Calculated properties

We ran DFT-r2SCAN on Ge on Ga's site with added H near the interface of Al2O3 on GaN(0001) (3.5 Å into the GaN from interface 1, the Ga face, (0001), of GaN against Al2O3) (remark: one site in one model; one charge is only metastable; the passivant doesn't stay bonded at the defect; its depth differs with its charge; the same calculation in HSE06 missed its lab check) and found that its transition level above valence band of GaN (+2/+1) is 3.62 eV.

When V_N defect in the interface region of SiO2 on GaN(1-100) (1.7 Å deep in GaN, measured from interface 1, 4-fold coordinated by Ga) is calculated with HISS (remark: one site in one model; one charge is only metastable; includes a wider rearrangement of the stack; the same calculation in HSE06 missed its lab check), the transition level above valence band of GaN (-1/-2) is 4.85 eV.

We ran HISS on C on Ga's site near the interface of Si3N4 on the polar faces of GaN (0.5 Å into the GaN from interface 1, the Ga face, (0001), of GaN against Si3N4) (remark: one site in one model; a metastable level in HSE06; the same calculation in HSE06 missed its lab check) and found that its transition level above valence band of GaN (+1/0) is 3.49 eV.

When (V_N + F) near the interface of GaN(0001) with overlying Al2SiO5 (at a depth of 1.5 Å in GaN, measured from interface 1 between its Ga face (0001) and Al2SiO5) is calculated with DFT-r2SCAN (remark: one site in one model; a metastable level in HSE06; the same calculation in HSE06 missed its lab check), the transition level above valence band of GaN (+2/+1) is 2.05 eV.

We ran DFT-r2SCAN on interstitial H near the interface of pseudomorphic Al0.5Ga0.5N on GaN(0001) (6.3 Å into the Al0.5Ga0.5N from interface 1, the Ga face, (0001), of GaN against Al0.5Ga0.5N, bonded to 1 Ga + 1 N at charge +1, bonded to 1 Al + 2 Ga at charge -1) (remark: one site in one model; its depth differs with its charge; the same calculation in HSE06 missed its lab check) and found that its transition level above valence band of GaN (+1/-1) is 2.28 eV.

When a Ga vacancy near the interface of a HfO2 layer on a GaN(0001) substrate (0.9 Å into the GaN from interface 1 (Ga-face (0001) GaN against HfO2), site bonded to 3 N + 1 O) is calculated with DFT-HSE06 (remark: one site in one model; a metastable level; the defect moves or rebonds away from this site; includes a wider rearrangement of the stack; not converged with the cell's size; this method missed its lab check), the transition level above valence band of GaN (+3/-2) is 1.89 eV, the transition level above valence band of GaN (+1/0) is 2.60 eV, the transition level below conduction band of GaN (+1/0) is 0.61 eV, the transition level above valence band of amorphous HfO2 (+1/0) is 3.66 eV and the transition level below conduction band of amorphous HfO2 (+1/0) is 1.90 eV.